[RPBE on rescaled rev-vdW-DF2 geometries] atomic S on the Sc-terminated ScSi(010) surface, axes c < a < b, 1.7 S atoms/nm², most stable site (remark: the same calculation in rev-vdW-DF2 missed its lab check on pure metals): reaction energy for H2S(g) → S(ads) + H2(g) (negative if exothermic) = -1.78 eV